Calculated properties

body-centered cubic niobium metal, -1% [110] uniaxial strain | EAM (force field) | total energy per atom referenced to zero strain: 0.591 meV atom⁻¹ | uniaxial tensile stress (negative in compression): -1.060 GPa